DFT results

* CuV2Se4 (Fd-3m), with the lattice vectors of CuCr2Se4: HSE03 magnetic moment 0.44 μ_B/atom
* Ba2FeNbO6 (P4/mmm), at 7.5 GPa: DFT (LDA) magnetic moment 0.37 μ_B/atom
* Co3Ag (Pmmm): DFT (PBE) magnetic moment 1.25 μ_B/atom
* MnCdGa4 (I4/mcm): DFT (PBE) magnetic moment 0.48 μ_B/atom
* MnFe3B4 (Pm): DFT (r2SCAN) magnetic moment 0.94 μ_B/atom
* Mn2AsPS6, 2D sheet, under an in-plane biaxial strain of +6%: DFT (LDA) magnetic moment 0.80 μ_B/atom
* In2MnFeO6 (P-6m2): DFT (PBE) magnetic moment 0.86 μ_B/atom
* MnFeSSe, sheet, +2.4% uniaxial strain in its plane, at right angles to a shortest lattice vector, other dimensions held: DFT (LDA) (remark: doubtful) magnetic moment 0.29 μ_B/atom